Simulation summary

| Crystal | Space group | Case | Functional | Remark | Result | expt. |
|---|---|---|---|---|---|---|
| Ti2TaCo3 | Cm, monoclinic | ε_[001] = -0.8%, uniaxial | DFT-r2SCAN | - | density of states within about 0.4 eV of the Fermi level 0.874 states/eV per atom; energy relative to the unstrained cell 0.277 meV/atom; uniaxial stress, positive in tension -0.731 GPa | - |
| RuCo2Ni2Si10 | R3m, rhombohedral | 1.5 GPa | DFT-PBEsol | - | density of states within about 0.4 eV of the Fermi level 0.282 states/eV per atom | - |
| Sc5NiSb3 | P63/mcm, hexagonal | - | DFT-PBE | - | density of states within about 0.4 eV of the Fermi level 0.932 states/eV per atom | - |
| Hf5ZrN6 | P2/m, monoclinic | (001) plane strained biaxially by -1% | DFT-PBE | - | density of states within about 0.4 eV of the Fermi level 0.275 states/eV per atom | - |
| Hf3TiW8 | R3m, rhombohedral | ε_[0001] = -1.6%, uniaxial | DFT-PBEsol | - | density of states within about 0.4 eV of the Fermi level 0.475 states/eV per atom; energy relative to the unstrained cell 4.166 meV/atom; uniaxial stress, positive in tension -4.575 GPa | - |
| Sn2Si4CGe5 | P3m1, trigonal | - | DFT-r2SCAN | - | density of states within about 0.4 eV of the Fermi level 0.103 states/eV per atom | - |
| PtFe | R-3m, rhombohedral | (0001) plane strained biaxially by -3% | WC | not the ground state | density of states within about 0.4 eV of the Fermi level 1.200 states/eV per atom; largest spin moment on one atom 2.243 μB | unstrained PtFe (CuAuI type, P4/mmm): ordered moment 2.8 μB (for Fe, 300 K, atomically ordered) |
| WMo2ReS8 | Pmm2 | - | DFT (LDA) | - | density of states within about 0.4 eV of the Fermi level 0.236 states/eV per atom | - |
| Cr2As | P4/nmm, tetragonal | (001) plane strained biaxially by -1% | DFT-PBE | - | density of states within about 0.4 eV of the Fermi level 0.869 states/eV per atom; largest spin moment on one atom 1.235 μB | unstrained Cr2As (P4/nmm): ordered moment 1.2 μB (for Cr, 77 K, Cr II site) |
| MgCr4S8 | R3m | - | DFT-PBE | doubtful: the average over energy may be far from the value at the Fermi level itself, and can even change the other way | density of states within about 0.4 eV of the Fermi level 0.380 states/eV per atom | - |
| filled skutterudite LaFe4Sb12 | - | (111) in-plane biaxial strain of +2.25%, no out-of-plane cell relaxation | PW91 | - | density of states within about 0.4 eV of the Fermi level 0.375 states/eV per atom | - |
| Mo3ReS6Se2 | Cm, monoclinic | +1.5% [100]/[010] shear strain | rVV10 | - | density of states within about 0.4 eV of the Fermi level 0.289 states/eV per atom; energy relative to the unstrained cell 0.232 meV/atom; shear stress 0.255 GPa | - |